Simulation summary

## PdTiSi [Pnma, no. 62], substitutional Nb impurity at the Ti site, 1 in 8
DFT-HSE06 results
remark: doubtful: it includes the strain energy of another functional's geometry
substitutional energy: 0.44 eV

## ZrHf3S2Se6 [P3m1, no. 156], substitutional N impurity at the S site (site 1 of 2), 1 in 8
HSE06+D3(BJ) results
remark: doubtful: it includes the strain energy of another functional's geometry
substitutional energy: 2.14 eV

## TaNiSr2O6 [I4/m, no. 87], substitutional Na impurity at the Sr site, 1 in 8
DFT-PBEsol results
substitutional energy: 3.68 eV

## Al2Te2ClI [Cm, no. 8], substitutional Hg impurity at the Al site (next to 1 Cl), 1 in 12
HSE06+D3(BJ) results
remark: doubtful: it includes the strain energy of another functional's geometry
substitutional energy: 2.76 eV

## ZrZnInAl [Pmmm], Pb substituting for In, 1 in 8
BEEF-vdW results
remark: doubtful: it includes the strain energy of another functional's geometry
substitutional energy: 0.99 eV

## GaInPSb [I2_12_12_1, no. 24], substitutional S impurity at the P site, 1 in 8
SevenNet-l3i5+D3(BJ) (machine-learned potential) results
substitutional energy: -0.32 eV

## SO3 [P21/c], Fe substituting for S, 1 in 8
DFT-r2SCAN results
remark: doubtful: it includes the strain energy of another functional's geometry
substitutional energy: 1.75 eV

## SnSiO4 [Cmmm, no. 65], substitutional Br impurity at the O site (3-fold site), 1 in 16
DFT (LDA) results
remark: doubtful: it includes the strain energy of another functional's geometry
substitutional energy: 5.67 eV

## ZnCo2Zr [P4/mmm, no. 123], substitutional Cd impurity at the Zn site, 1 in 8
DFT-HSE06 results
substitutional energy: 0.90 eV

## Zn11Yb [I4_1/amd, no. 141], substitutional Cd impurity at the Zn site (site 1 of 3), 1 in 22
DFT-r2SCAN results
substitutional energy: 0.12 eV

## BiAg2SbSe4 [Imma, no. 74], substitutional As impurity at the Se site (next to 3 Ag, 1 Bi and 2 Sb), 1 in 16
r²SCAN+SOC results
remark: doubtful: it includes the strain energy of another functional's geometry
substitutional energy: 0.83 eV

## Al4NiIr2Ru [P4mm, no. 99], substitutional Cu impurity at the Ir site (14-fold site), 1 in 8
DFT-HSE06 results
substitutional energy: 2.21 eV

## Co6LiGe6 [P-31m, no. 162], substitutional Sb impurity at the Ge site (site 3 of 3), 1 in 18
DFT-HSE06 results
substitutional energy: -0.31 eV

## Mg4Ag5Bi [P4/mmm], Mn substituting for Bi, 1 in 4
MACE-MPA-0 (machine-learned potential) results
substitutional energy: 0.52 eV

## Al7Ag5 [Pm, no. 6], substitutional Au impurity at the Ag site (site 4 of 5), 1 in 10
DFT-PBEsol results
substitutional energy: -0.61 eV

## Ga4Zn2Y3 [C2/m, no. 12], substitutional Cd impurity at the Ga site (next to 2 Ga and 1 Zn), 1 in 12
r²SCAN+rVV10 results
substitutional energy: 0.84 eV